r2SCAN+rVV10 run on one Ca atom on freestanding single-layer h-BN with an isolated N monovacancy, at the site where it settles coming from above, 71 atoms per repeat unit of the sheet finished: top filled electronic level, measured from the vacuum level on the side where the atom sits = -3.38 eV, E_LUMO vs. vacuum level on the side with the atom = -2.36 eV
HSE06-D3(BJ)//r2SCAN+rVV10 run on α-quartz SiO2(0001) surface with 9.7 F atoms/nm², etch step (*O)SiF3 + HF(g) + HF(g) → *OH + HF(g) + SiF4(g) (HF breaking the last Si-O back bond, with a second HF as the proton's relay; once the site has reacted with 1 HF), A_cell = 1.44 nm² (remark: r2SCAN+rVV10 missed its lab check on barriers; a higher saddle may lie on the way; the saddle covers only a later part of the step) finished: transition-state energy relative to the separated reactants = 0.94 eV
PBEsol on r2SCAN geometries run on titanium trialuminide (I4/mmm), vacancy-mediated sodium diffusion, replacing aluminum, with an aluminum-site vacancy as its partner (remark: not checked against measurements; an upper bound; activation energies built on it missed their lab check) finished: in-plane migration barrier, (001) plane = 0.97 eV, Em (3D), upper bound = 1.46 eV, E_saddle,max (solute hops) − E_min (solute–vacancy pair) = 0.17 eV
r²SCAN run on H_i defect in amorphous In-Ga-Zn oxide, cation ratio In:Ga:Zn = 1:3:2, N = 168 atoms, sample 1, EF − E_CBM = 0, with respect to ½H2 (remark: a learned potential made the glass; not checked against measurements; includes a lasting rearrangement of the glass) finished: formation energy of a hydroxyl with two nearby trapped electrons at the most stable site in charge state -1 = 0.22 eV
r2SCAN + dilute-defect thermodynamics run on Ru2Al3 (I4/mmm), ruthenium-on-aluminum antisite defect, Wyckoff multiplicity 2, site symmetry 4/mmm (remark: not checked against measurements; uses lower magnetic states in which it wasn't relaxed) finished: Arrhenius formation energy at 300 °C at exact stoichiometry = 1.84 eV, effective defect formation energy E_f,eff from the local Arrhenius slope of concentration at 300 °C, off-stoichiometric with 0.2 at.% excess Al = 3.69 eV, effective defect formation energy E_f,eff from the local Arrhenius slope of concentration at 300 °C, off-stoichiometric with 0.2 at.% excess Ru = -0.01 eV
HSE06 run on monoclinic hafnium oxide (P21/c), oxygen vacancy defect, O site surrounded by 3 Hf atoms averaging 2.08 Å away, m_tot(q = +2) = 0 μB, m_tot(q = +1) = 1 μB (remark: the host also self-traps holes; such values missed their lab check) finished: emission bandwidth at 0 K for hole capture by a center of charge +1 = 0.51 eV
r2SCAN + Landauer transport run on Si substituting for Al at the Σ3 (111)[1-10] symmetric tilt grain boundary in CsCl-type RuAl, solute coverage 6.49 atoms/nm² (remark: this method missed its lab check on pure metals' clean boundaries; the solute hardly binds there; the solute's site lies off the boundary plane; may not be converged) finished: solute-induced increase in specific grain boundary resistance = 0.030 fΩ m², Sharvin-corrected specific resistance = 1.53 fΩ m², average reflection probability R = 68.0 %, Landauer–Büttiker conductance per unit area = 0.4436 ×10¹⁵ S/m²
r2SCAN+rVV10 run on zinc-blende-type ZnO alloyed with Li and Ga at cation fractions of 8.33% and 8.33%, respectively, stress-free, Zn40Li4Ga4O48 SQS supercell, one configuration finished: average Bader charge of Zn = 1.28 e, average Bader charge of Ga = 1.90 e, average Bader charge of Li = 0.89 e, average Bader charge of O = -1.30 e
r2SCAN+rVV10 run on MeSH adsorbed on bare NiAl(110), 1.08 intact molecules per nm² finished: surface deformation energy = 0.23 eV, adsorbate deformation energy = 0.01 eV, interaction energy between the distorted adsorbate and distorted surface = -1.01 eV, nonlocal dispersion component of E_ads = -0.25 eV, adsorption-induced change in zero-point energy = 0.05 eV, highest harmonic ν̃ of the adsorbate = 3139 cm^-1
r²SCAN run on titanium-doped tetragonal-phase HfO2 (P42/nmc), doping level 6.25% of cation sites, εxx = εyy = +1% referred to the polar phase's (111) plane, this phase's own lowest-energy orientation, one SQS realization, Hf30Ti2O64 (remark: not checked against measurements; the tetragonal cell is distorted, and is tetragonal only on average) finished: shortest edge length of the pseudo-cubic unit cell = 5.025 Å, intermediate-length cell edge in the pseudocubic setting = 5.083 Å, longest pseudocubic axis = 5.218 Å
RPBE//rev-vdW-DF2 run on adsorbed SiClOC(CH3)(CHC(CH3)(O)) on PtSi(011) (Si termination, lattice parameters b < a < c) (remark: the same calculation in rev-vdW-DF2 missed its lab check) finished: E_form relative to CH4, H2O, SiH4, HCl and H2 gases = 4.06 eV
RPBE on r2SCAN+rVV10 geometries run on one Pb atom on free-standing graphene with a divacancy whose 4 rim atoms are replaced by N (remark: the same calculation in r2SCAN+rVV10 missed its lab check) finished: E_ads at the most favorable site, referenced to the isolated atom, positive for binding = 3.68 eV, ETS (through-sheet penetration, free atom = 0) = 1.00 eV, energy relative to an adatom on the pristine sheet at its deepest site = -3.71 eV, energy relative to an adatom on the pristine sheet at the transition state for passing through = 0.97 eV
r2SCAN+rVV10//rev-vdW-DF2 run on CH2OH* → HCHO* + H* on the Si-terminated C54-TiSi2(111) surface (remark: not checked against measurements) finished: reaction energy E_rxn, non-interacting separate adsorbates = -0.64 eV
r2SCAN+rVV10 run on magnesium-doped wurtzite ZnO (16.7% of cation sites), film orientation (0001), -2% biaxial strain, Zn40Mg8O48 simulation cell, one quasi-random structure (remark: not checked against measurements) finished: c-axis longitudinal acoustic velocity with piezoelectric stiffening = 7.11 km/s
LAK + Boltzmann transport with a constant mean free path run on NaLuPd6O8 (Pm-3), r2SCAN lattice parameters and atomic positions (remark: not checked against measurements; it has a gap, or nearly one, in some functional, so may be no metal) finished: [ρ(B) − ρ(0)]/ρ(0) (orbital, B ⊥ J, mean of three axes, Bλ = 100 T nm) = 5.3 %, [ρ(B) − ρ(0)]/ρ(0) (orbital, B ⊥ J, mean of three axes, Bλ = 1000 T nm) = 140 %, longitudinal orbital MR (three-axis average, field × mean free path = 100 T nm) = 1.8 %, longitudinal orbital MR (three-axis average, field × mean free path = 1000 T nm) = 19 %
HSE06 run on La2Zn17 (R-3m), r2SCAN lattice parameters and atomic positions finished: resistivity–mean free path product for transport along a, constant-λ approximation = 22.3 ×10⁻¹⁶ Ω m², resistivity–mean free path product for transport along c, constant-λ approximation = 20.8 ×10⁻¹⁶ Ω m², ρ×λ figure of merit (constant mean free path, from the isotropic average of the conductivity tensor) = 21.8 ×10⁻¹⁶ Ω m²